Q: What does TPSS give for Te_{As} (site 3 of 3) in In3Ga2P2As3 (R3m) (11.1% Te substitution)?
A: The calculated occupied-unoccupied gap is 0.000 eV.

Task: estimate the HSE06@PBE result for N_{O} (site 2 of 2) in GaAlO3 (R3) (1 out of 24).
Answer: calculated occupied-unoccupied gap 2.784 eV, total spin moment m_s of the cell 1 μ_B and largest on-site spin moment 0.264 μ_B

Q: What does HSE06@PBE give for neutral V_{S} (site 1 of 2) in Zn6S2Se3Te (P3m1) (36-atom supercell)?
A: The calculated occupied-unoccupied gap is 1.056 eV.

Task: estimate the r²SCAN result for neutral Si_{C} in Si5C3 (P-43m) (32-atom supercell).
Answer: calculated occupied-unoccupied gap 0.000 eV

Task: estimate the GGA-PBEsol result for C_{N} (site 1 of 3) in Y2Sc3N5 (Immm) (20% C substitution).
Answer: calculated occupied-unoccupied gap 0.000 eV

Q: What does LDA give for Sb_{S} in SnGeSSe (Pmn21) (25% Sb substitution)?
A: The calculated occupied-unoccupied gap is 0.000 eV.

Task: estimate the r²SCAN result for Mo3InSe3 (P63/m).
Answer: calculated occupied-unoccupied gap 0.000 eV

Task: estimate the GGA-PBEsol result for a neutral Si vacancy (site 2 of 6) in SiGe (Cm) (36-atom cell).
Answer: calculated occupied-unoccupied gap 0.000 eV

Q: What does GGA-PBE give for P substituting for S (site 2 of 6) in HgZnS2 (P3m1) (1 in 18)?
A: The calculated occupied-unoccupied gap is 0.000 eV.

Task: estimate the GGA-PBE result for P_{S} (site 3 of 4) in Pb5Sn2S4Se3 (Imm2) (25% P substitution).
Answer: calculated occupied-unoccupied gap 0.000 eV

Q: What does GGA-PBE give for Pb_{Ga} in InGaPAs (P-4m2) (1 in every 8, with +1.5% equibiaxial strain parallel to (001) in the ordered crystal's frame)?
A: The calculated occupied-unoccupied gap is 0.000 eV.

Q: What does PBE+D3 give for neutral V_{Zn} in a sheet of ZnIn2S4 (28-atom supercell)?
A: The calculated occupied-unoccupied gap is 0.000 eV.

Task: estimate the PBE+D4 result for Ga6AsSb5 (Cm).
Answer: calculated occupied-unoccupied gap 0.049 eV

Q: What does r²SCAN give for a neutral Au vacancy in half-Heusler YAuSn (F-43m) (24-atom cell)?
A: The calculated occupied-unoccupied gap is 0.000 eV.

Task: estimate the GFN1-xTB (tight binding) result for Cl substituting for S (site 5 of 6) in W2S3Se (P3m1) (16.7% Cl).
Answer: calculated occupied-unoccupied gap 0.000 eV

Q: What does rev-vdW-DF2 give for As_{Se} in WMoSeTe3 (P3m1) (1 out of 4)?
A: The calculated occupied-unoccupied gap is 0.000 eV and the calculated maximum gap around the Fermi energy is 0.258 eV.